Simulation summary

With DD-PBE0 on HSE06 geometries, we obtain for Mn on Ga's site next to Sn on Ga's site in wurtzite GaN [P63mc] (charge +1, spin 2, about C1 symmetry, nucleus: Ga with 4 N at 1.94 to 1.96 Å, 3.16 Å from the atom with the most spin) (remark: the isotropic part lacks core polarization) a Fermi contact term for ⁶⁹Ga of 17.2 MHz and a ⁶⁹Ga anisotropic hyperfine parameter b (A∥ = a + 2b) of 1.24 MHz.